First-principles data

Task: estimate the DFT (r2SCAN) result for a substitutional Sn impurity at the Fe site in FePt$_{3}$ (P4/mmm) (1 out of 8).
Answer: density of states within about 0.4 eV of the Fermi level 0.679 states/eV per atom, spin polarisation near the Fermi level -1.91 %, net spin moment of the cell 5.511 μB and largest spin moment on one atom 3.639 μB

Q: What does r2SCAN+SOC give for Sc$_{3}$Pd$_{2}$Zn$_{7}$ (C2/m)?
A: The density of states within about 0.4 eV of the Fermi level is 0.687 states/eV per atom.